Simulation summary

Hf2AuAl in Amm2
functional: DFT-r2SCAN
unscreened Drude ħω_p: 4.19 eV
lowest principal unscreened plasma frequency: 2.84 eV
energy of the lowest plasmon mode: 15.15 eV
quasi-static Q_LSPR (−ε_1/ε_2) at 633 nm: 0.01
solar absorptance of an opaque sample: 46 %
luminous transmittance T_lum for a 10 nm thin film: 35 %

CaMgIn in I4/mmm
functional: DFT-r2SCAN
unscreened Drude ħω_p: 4.34 eV
lowest principal unscreened plasma frequency: 3.72 eV
energy of the lowest plasmon mode: 10.89 eV
quasi-static Q_LSPR (−ε_1/ε_2) at 633 nm: 0.50
solar absorptance of an opaque sample: 36 %
luminous transmittance T_lum for a 10 nm thin film: 31 %

Rh7 Sb6 Sc4 in Im-3m
functional: DFT-r2SCAN
unscreened Drude ħω_p: 2.43 eV
energy of the lowest plasmon mode: 18.64 eV
solar absorptance of an opaque sample: 48 %
luminous transmittance T_lum for a 10 nm thin film: 24 %
average interband dielectric loss factor ε″ over the 800–2500 nm band: 27

Bi1 Ga2 Pd8 in C2/m
functional: DFT-r2SCAN
unscreened Drude ħω_p: 4.91 eV
lowest principal unscreened plasma frequency: 4.36 eV
quasi-static Q_LSPR (−ε_1/ε_2) at 633 nm: 0.37
solar absorptance of an opaque sample: 36 %
luminous transmittance T_lum for a 10 nm thin film: 28 %
hyperbolic bandwidth: 0.00 eV

Bi1 Ga1 P1 Sr2 in P21/m
functional: r2SCAN+rVV10
unscreened Drude ħω_p: 2.25 eV
lowest principal unscreened plasma frequency: 0.74 eV
energy of the lowest plasmon mode: 11.89 eV
solar absorptance of an opaque sample: 65 %
luminous transmittance T_lum for a 10 nm thin film: 47 %
hyperbolic bandwidth: 0.20 eV

Pt1 Sc1 Zn11 in C2/m
functional: DFT-r2SCAN
unscreened Drude ħω_p: 5.17 eV
lowest principal unscreened plasma frequency: 4.86 eV
energy of the lowest plasmon mode: 12.74 eV
quasi-static Q_LSPR (−ε_1/ε_2) at 633 nm: 0.38
solar absorptance of an opaque sample: 33 %
luminous transmittance T_lum for a 10 nm thin film: 24 %

Ba4 Si5 Zn3 in P-6m2
functional: DFT-r2SCAN
unscreened Drude ħω_p: 3.23 eV
lowest principal unscreened plasma frequency: 0.41 eV
energy of the lowest plasmon mode: 10.95 eV
solar absorptance of an opaque sample: 56 %
luminous transmittance T_lum for a 10 nm thin film: 42 %
hyperbolic bandwidth: 0.33 eV

ordered Zr0.5Ti0.5CuGe2 in P4mm
functional: DFT-r2SCAN
unscreened Drude ħω_p: 4.10 eV
lowest principal unscreened plasma frequency: 3.33 eV
energy of the lowest plasmon mode: 17.66 eV
solar absorptance of an opaque sample: 42 %
luminous transmittance T_lum for a 10 nm thin film: 19 %
hyperbolic bandwidth: 0.00 eV

Au1 Ru1 Zn1 in P4/nmm
functional: DFT-r2SCAN
unscreened Drude ħω_p: 5.31 eV
lowest principal unscreened plasma frequency: 3.05 eV
quasi-static Q_LSPR (−ε_1/ε_2) at 633 nm: 0.37
solar absorptance of an opaque sample: 34 %
luminous transmittance T_lum for a 10 nm thin film: 15 %
hyperbolic bandwidth: 0.28 eV

Pt4GaAl3 in R3
functional: DFT-r2SCAN
unscreened Drude ħω_p: 2.98 eV
energy of the lowest plasmon mode: 19.73 eV
solar absorptance of an opaque sample: 46 %
luminous transmittance T_lum for a 10 nm thin film: 24 %
hyperbolic bandwidth: 0.00 eV
average interband dielectric loss factor ε″ over the 800–2500 nm band: 26

P3 Sr2 in Pnna
functional: DFT-r2SCAN
unscreened Drude ħω_p: 2.85 eV
lowest principal unscreened plasma frequency: 0.77 eV
energy of the lowest plasmon mode: 1.27 eV
spectral width of the transmission window above the plasmon: 0.00 eV
solar absorptance of an opaque sample: 64 %
luminous transmittance T_lum for a 10 nm thin film: 52 %

La1 Ni1 P1 Rh1 Sn1 in P4/nmm
functional: DFT-r2SCAN
unscreened Drude ħω_p: 4.34 eV
lowest principal unscreened plasma frequency: 3.69 eV
energy of the lowest plasmon mode: 15.09 eV
solar absorptance of an opaque sample: 46 %
luminous transmittance T_lum for a 10 nm thin film: 34 %
hyperbolic bandwidth: 0.00 eV

Ag1 In3 Sc4 in P4/mmm
functional: DFT-r2SCAN
unscreened Drude ħω_p: 3.29 eV
lowest principal unscreened plasma frequency: 3.13 eV
energy of the lowest plasmon mode: 12.39 eV
solar absorptance of an opaque sample: 45 %
luminous transmittance T_lum for a 10 nm thin film: 26 %
hyperbolic bandwidth: 0.00 eV

ScGa2 in P6/mmm
functional: DFT-r2SCAN
unscreened Drude ħω_p: 4.90 eV
lowest principal unscreened plasma frequency: 4.36 eV
energy of the lowest plasmon mode: 7.78 eV
solar absorptance of an opaque sample: 43 %
luminous transmittance T_lum for a 10 nm thin film: 19 %
hyperbolic bandwidth: 0.00 eV

Mg1 Pd4 Sc2 Y1 in R-3m
functional: DFT-r2SCAN
unscreened Drude ħω_p: 5.41 eV
energy of the lowest plasmon mode: 10.94 eV
quasi-static Q_LSPR (−ε_1/ε_2) at 633 nm: 0.82
solar absorptance of an opaque sample: 35 %
luminous transmittance T_lum for a 10 nm thin film: 50 %
hyperbolic bandwidth: 0.00 eV

Co2 In3 Ti3 in P-62m
functional: DFT-r2SCAN
unscreened Drude ħω_p: 2.68 eV
lowest principal unscreened plasma frequency: 1.97 eV
energy of the lowest plasmon mode: 14.09 eV
quasi-static Q_LSPR (−ε_1/ε_2) at 633 nm: 0.02
solar absorptance of an opaque sample: 43 %
luminous transmittance T_lum for a 10 nm thin film: 20 %